First-principles data

| crystal | symmetry | case | theory | remark | activation barrier for 3D migration neglecting zero-point vibrational energy [eV] | ZPE-corrected 3D migration barrier (ZPE from r2SCAN) [eV] |
|---|---|---|---|---|---|---|
| tetragonal dititanium nitride (Ti<sub>2</sub>N) | No. 136 | B hopping between interstitial positions | r2SCAN+rVV10 on rescaled r2SCAN geometries | not checked against measurements | 2.77 | 2.75 |
| CoAl | Pm-3m | Ar migration by the interstitial mechanism | PBEsol on rescaled r2SCAN geometries | not checked against measurements; run without spin, though r2SCAN would give the crystal moments; the small cell strains the interstitial, raising its energy; the small cell strains the saddle, raising its energy | 0.26 | 0.25 |
| Pt | Fm-3m | He migration by the interstitial mechanism | PBEsol on rescaled r2SCAN geometries | not checked against measurements; run without spin, though r2SCAN would give the crystal moments; in at least one functional the barrier is too small to resolve | 0.02 | -0.01 |